First-principles data

Q: What does DFT-HSE06 give for tetragonal LiMg2AlSe4 in I-4?
A: The calculated band gap is 3.66 eV.

Task: estimate the DFT-HSE06 result for rhombohedral K4ZnSb2 in R-3m (-1% isotropic strain within the (10-10) plane) (remark: without LO-TO splitting).
Answer: highest zone-center phonon 283 cm⁻¹

Q: What does DFT-PBEsol give for SrZrN2 in P4/nmm (on the lattice of SrTiN2)?
A: The lowest optical phonon at the zone centre (negative if imaginary) is 115.4 cm⁻¹.

Task: estimate the DFT-PBEsol result for monoclinic Cs2InGaSe4 in C2.
Answer: electron effective mass 0.27 electron masses

Task: estimate the Stillinger-Weber (force field) result for ZnHg3Se4 in Amm2 (remark: without LO-TO splitting).
Answer: highest zone-center phonon 299 cm⁻¹

Q: What does rVV10 give for monoclinic YAlHfN2 in C2/m?
A: The volume is 14.4 Å³ per atom.

Task: estimate the DFT-r2SCAN result for triclinic Na2InYIBr5 in P1 (remark: doubtful).
Answer: hole mass (harmonic mean over directions) 1.988 m_e

Task: estimate the optB86b-vdW result for CdHgZn2Te4 in Cm (+2% uniaxial strain along [100]).
Answer: calculated smallest direct gap 0.222 eV

Q: What does DFT-HSE06 give for SmIr2Si2 in I4/mmm?
A: The volume is 17.2 Å³ per atom.

Task: estimate the DFT-r2SCAN result for Zr3PbO8 in P-43m.
Answer: density 7.301 g/cm³, mean distance to the nearest neighbour 2.116 Å, lattice constant a 5.174 Å and mean distance from the Pb site to its 4 nearest neighbours 2.065 Å

Task: estimate the DFT-r2SCAN result for rhombohedral Ir3Au in R-3m.
Answer: lowest optical phonon at the zone centre (negative if imaginary) 58.25 cm⁻¹

Task: estimate the DFT (LDA) result for hexagonal Ba2AuCuP2 in P-6m2.
Answer: calculated band gap 0.00 eV

Q: What does PET-OMat-S (machine-learned potential) give for orthorhombic Mg2HgZnSe4 in Pmm2?
A: The shear modulus (Hill average) is 17.46 GPa, the Young's modulus (Hill average) is 46.48 GPa, the highest zone-centre vibration of the computed cell is 275.5 cm⁻¹, the Poisson's ratio (Hill average) is 0.331, the longitudinal speed of sound in a polycrystal is 3.775 km/s and the transverse speed of sound in a polycrystal is 1.896 km/s.

Task: estimate the DFT-PBEsol result for tetragonal BaSrNi2Si2 in P4mm (constrained to the BaCaNi2Si2 lattice).
Answer: density of states within about 0.2 eV of the Fermi level 0.730 states/eV per atom, Drude plasma energy (mean over directions) 3.928 eV, Drude plasma energy (in the basal plane) 4.448 eV, Drude plasma energy (along c) 2.592 eV, resistivity times mean free path, ρλ (mean over directions) 14.86 10⁻¹⁶ Ω m² and resistivity times mean free path, ρλ (in the basal plane) 12.11 10⁻¹⁶ Ω m²

Task: estimate the DFT-r2SCAN result for monoclinic Ga2AlAsSe2S in Cm.
Answer: volume 24.1 Å³ per atom

Task: estimate the DFT-HSE06 result for tetragonal AuInSn2 in P4/mmm.
Answer: volume 24.3 Å³ per atom

Task: estimate the WC result for rhombohedral RbIrS2 in R-3m.
Answer: electron effective mass 0.36 electron masses

Task: estimate the DFT-PBEsol result for 4H-SiC in P63mc (+0.5% biaxial strain in the (10-10) plane).
Answer: energy relative to the unstrained cell 0.662 meV/atom and mean in-plane stress, positive in tension 2.701 GPa

Q: What does DFT-r2SCAN give for YVO4 in I41/amd (+1.5% uniaxial strain along [001])?
A: The energy relative to the unstrained cell is 2.288 meV/atom and the uniaxial stress, positive in tension is 3.763 GPa.

Task: estimate the AM05 result for PbSiGe4 in Cc.
Answer: density of states within about 0.4 eV of the Fermi level 0.056 states/eV per atom

Task: estimate the DFT-PBEsol result for tetragonal Sc4RhIn in P4/mmm (constrained to the Hf4RhIn lattice) (remark: without LO-TO splitting).
Answer: highest zone-center phonon 264 cm⁻¹

Task: estimate the DFT-PBEsol result for monoclinic RbTaSCl4 in C2 (-2% isotropic strain within the (010) plane).
Answer: lowest optical phonon at the zone centre (negative if imaginary) 38.42 cm⁻¹, mean electronic relative permittivity 3.825 and long-wavelength refractive index (mean over directions) 1.956

Q: What does SevenNet-0+D3(BJ) (machine-learned potential) give for tetragonal Rb2TeO4 in I-42m?
A: The volume is 29.3 Å³ per atom.

Task: estimate the DFT-HSE06 result for HfCo3B in Pm-3m.
Answer: bulk modulus 245 GPa

Task: estimate the DFT-PBEsol result for AgCuSn in Imm2.
Answer: density 9.306 g/cm³, mean distance to the nearest neighbour 2.733 Å, lattice constant a 3.328 Å, lattice constant b 3.739 Å, lattice constant c 8.321 Å and mean distance from the Cu site to its 12 nearest neighbours 2.920 Å

Task: estimate the DFT-HSE06 result for rhombohedral AuGaO2 in R-3m (pressurized to 10 GPa).
Answer: calculated band gap 1.16 eV

Task: estimate the DFT-r2SCAN result for CsAgSi2 in P42/mmc.
Answer: electron effective mass 0.29 electron masses

Task: estimate the TASK result for trigonal KHf2N3 in P-3m1.
Answer: electron effective mass 0.61 electron masses

Task: estimate the SG4 result for orthorhombic Si7C in Amm2.
Answer: volume 17.1 Å³ per atom

Task: estimate the DFT-PBEsol result for monoclinic Mg3ZnS2SeTe in Pm.
Answer: volume 24.8 Å³ per atom

Q: What does PET-MAD-S 1.6 (machine-learned potential) give for tetragonal InGa2P2As in I-4m2 (pressurized to 1.5 GPa)?
A: The lowest optical phonon at the zone centre (negative if imaginary) is 72.75 cm⁻¹, the mean lattice thermal conductivity at 300 K is 32.78 W/(m K), the lattice thermal conductivity across the c axis at 300 K is 35.75 W/(m K) and the mean lattice thermal conductivity at 300 K with a single isotope of each element is 33.41 W/(m K).

Task: estimate the DFT-r2SCAN result for tetragonal BaMg4Pb2Si in P4/mmm.
Answer: volume 27.1 Å³ per atom